Simulation summary

We ran HSE06 on a magnesium–tantalum defect pair (Mg<sub>Zr</sub>–Ta<sub>Zr</sub>) in monoclinic ZrO<sub>2</sub> (charge -2, spin 1/2, about C1 symmetry, nucleus: Zr with 7 O at 2.06 to 2.28 Å, 3.45 Å from the atom with the most spin) (remark: hardly checked against measurements for such a metal; the isotropic part is numerically unsure by about 3 MHz; the isotropic part lacks core polarization) and found that its A(⁹¹Zr) principal value (smallest in magnitude) is -10.5 MHz, its zirconium-91 principal hyperfine coupling (intermediate in magnitude) is -11.8 MHz and its ⁹¹Zr principal hyperfine coupling constant of largest magnitude is -12.4 MHz. When SiMe3(NMe2) adsorbed on Ge(111), with one H on each top Ge atom (molecular adsorption, coverage 0.80 nm⁻²) is calculated with RPBE-D3//r2SCAN+rVV10 (remark: not checked against measurements), the E<sub>ads</sub> (negative for stable adsorption) is -0.42 eV. We ran HSE06 on r2SCAN+rVV10 geometries on monoclinic (P21/c) Hf0.5Zr0.5O2 with Ba on 6.25% of the cation sites and compensating vacancies on 3.12% of the O sites (clamped to the polar phase's (001) plane at 0% biaxial strain, in its own lowest orientation, one quasi-random Hf15Zr15Ba2O62 cell) (remark: not checked against measurements) and found that its calculated bandgap (counting any defect levels) is 5.45 eV. We ran r2SCAN ΔSCF on r2SCAN+rVV10 geometries on a Cl atom (bonded to Al, and to 2 Hf of the surface; Cl-Al 2.26 Å, Cl-surface Hf 2.63 to 3.06 Å) of intact adsorbed AlCl3 on bare m-HfO<sub>2</sub>(001) surface (adsorption density 0.95 nm⁻²) (remark: its lab check passed, but had no case like this; the surface is metastable, as it has a lower form; at best metastable, as a reacted form is lower) and found that its Cl 2p3/2 BE (vs. E<sub>vac</sub> of the adsorbate-free surface, one-point calibration to experiment) is 204.47 eV. When a fluorine–hafnium defect pair (F<sub>O</sub>–Hf<sub>Al</sub>) in sapphire (Al<sub>2</sub>O<sub>3</sub>) (charge +1, spin 1/2, about C1 symmetry, nucleus: Hf with 5 O at 1.99 to 2.12 Å and 1 F at 2.10 Å, part of the defect and with the most spin) is calculated with HSE06, the atomic spin population (Voronoi partitioning) is 0.535 electrons, the PAW-sphere s spin population of the atom is 0.005 electrons, the p contribution to the site's PAW-sphere spin magnetisation is 0.006 electrons and the N<sub>d</sub>↑ − N<sub>d</sub>↓ in the atom's PAW sphere is 0.510 electrons. When Sc on Ta's site in Ta4N5 [I4/m] (rich limits set by the pure elements or spontaneous vacancies, ignoring other compounds) is calculated with r2SCAN (remark: not checked against measurements), the solution energy of Sc under Ta-rich conditions, relative to bulk Sc is -2.10 eV and the solution energy of Sc under N-rich conditions, relative to bulk Sc is -4.06 eV. We ran rev-vdW-DF2//r2SCAN+rVV10 on the etch step CHF3(g) → CHF2 (on 1 O) + F (on 1 Ge) (CHF3 breaking its C-F bond) on bare rutile GeO2(110) (1.07 nm² cell) (remark: not checked against measurements; a lower path may exist; sensitive to the slab's thickness) and found that its activation energy from the adsorbed state is 1.15 eV, its saddle-point energy relative to the separated-reactant asymptote is 0.66 eV, its backward activation energy E<sub>a</sub>,b is 2.06 eV and its overall activation energy (maximum energy increase from any state to any subsequent state) is 1.15 eV. We ran r2SCAN+rVV10 on the band of the Si-O stretch of OH bonded to Si (the lower in wavenumber of 2 such; 2 modes per cell) at the reacting site after the step O-H* + Mo(NMe2)4 → O-Mo(NMe2)3* + HNMe2 on α-cristobalite SiO2(101) with 4.9 single silanols per nm² (1.6 nm² cell) (remark: the product may have lower forms) and found that its mean bond distance of the stretching bonds is 1.630 angstrom, its Cartesian interatomic force constant along the bond is 25.9 eV/Å² and its fraction of the band's vibrational character from the assigned motion is 74 %. When the reaction NH2(surface) + HBr(g) → Br(surface) + NH3(g) on (10-10) surface of GaN, capped with one NH<sub>2</sub> per top-layer Ga and one H per top-layer N, in which 4.1 NH<sub>2</sub> per nm² have been replaced by Br (surface unit cell of 0.99 nm²) is calculated with rev-vdW-DF2//r2SCAN+rVV10 (remark: not checked against measurements), the avg. reaction energy, zero to current coverage is -1.02 eV and the average reaction energy from 2.0 per nm² to this coverage is -0.91 eV. We ran a mean-field microkinetic model on rev-vdW-DF2 (worse than guessing on published processes) on two-step thermal ALD of Cu on Cu(111), with a [CuI]3 dose followed by a H<sub>2</sub> dose (doses: 10 Pa for 2 s then 100 Pa for 10 s, with 5 s purges) (remark: this model missed its lab check; growth may be false or begin too cold, as the functionals may put it too far downhill; no growth of Cu) and found that its net growth per cycle of copper at a deposition temperature of 200 °C is 0.011 atoms/nm². When the reaction NiCp(NO)* → Ni(cyclo[CCHCHCHCH])(NO)* + H* on Al/Ni-terminated NiAl(110) precovered with 3.0 (Cp) per nm² (1.64 nm² surface supercell) is calculated with harmonic transition-state theory on r2SCAN+rVV10//rev-vdW-DF2 (remark: the same calculation in rev-vdW-DF2 missed its lab check on clean surfaces' barriers; may be too fast, as any rise to the separated fragments isn't counted), the log10 of the forward rate coefficient in s⁻¹ at 200 °C is -5.3, the log10 of the forward rate coefficient in s⁻¹ at 300 °C is -2.1 and the log10 of the forward rate coefficient in s⁻¹ at 400 °C is 0.1. When the dissociation of AlH(CH<sub>3</sub>)<sub>2</sub>* into AlH(CH<sub>3</sub>)* and CH<sub>3</sub>* on the Al/Sc-terminated Al<sub>3</sub>Sc(111) surface precovered with 10.3 Sc atoms per nm² (1.16 nm² surface supercell) is calculated with harmonic transition-state theory on rev-vdW-DF2 (remark: this method missed its lab check on clean surfaces' barriers; the program warned about an electronic state; further bonds break past the saddle), the log10 of the reaction probability per incident gas molecule at 300 °C is 0.0.